Simulation summary

Calculations on Ba2YTaO6 (I4/m) with r²SCAN yield a hole mass (in the ab plane) of 2.9 m_e and a hole mass (along c) of 2.0 m_e.